| Compound | Symmetry | Functional | Result |
|---|---|---|---|
| Sc6RuSe2 | P-62m | v2-sregTM | density of states N(E) averaged over approximately EF ± 0.2 eV 0.983 states/eV per atom |
| Hf2Nb3CrN6 | P3m1 | OFR2 | calculated electronic band gap 0.00 eV |